{"compound": "ZrLaAs", "space_group": "P4/nmm, tetragonal", "system": "(0 0 1) face, 8.2 Å film", "method": "LDA (VWN)", "density of states within about 0.2 eV of the Fermi energy [states/eV per atom]": 1.420}